DFT results

We ran GGA-PBE on the CoAgSn2 (010) surface (No. 31) (thickness t = 13.8 Å) and found that its density of states within about 0.2 eV of the Fermi level is 0.677 states/eV per atom. When the C49 titanium disilicide (100) surface (No. 63) (thickness t = 7.0 Å) is calculated with r2SCAN meta-GGA, the density of states within about 0.2 eV of the Fermi level is 0.541 states/eV per atom. We ran GGA-PBE on a (11-20) film of AsP (about 9 Å thick, with Ge for the outermost As) and found that its density of states within about 0.2 eV of the Fermi level is 0.507 states/eV per atom. We ran rev-vdW-DF2 on Ti3AlN4 (No. 156) and found that its density of states within about 0.2 eV of the Fermi level is 0.603 states/eV per atom. When the LiIr (11-20) surface (No. 187) (thickness t = 4.0 Å) is calculated with RPBE, the density of states within about 0.2 eV of the Fermi level is 1.085 states/eV per atom. When the (001) surface of CrB-type NbB (Cmcm) (9.5 Å film) is calculated with r2SCAN meta-GGA, the density of states within about 0.2 eV of the Fermi level is 0.265 states/eV per atom. When a (111)-oriented film of ScPt3 (thickness t ≈ 9 Å) is calculated with r²SCAN+rVV10, the density of states within about 0.2 eV of the Fermi level is 0.910 states/eV per atom. When the TaWC (11-20) surface (No. 156) (thickness t = 9.2 Å) is calculated with r²SCAN+rVV10, the density of states within about 0.2 eV of the Fermi level is 0.590 states/eV per atom.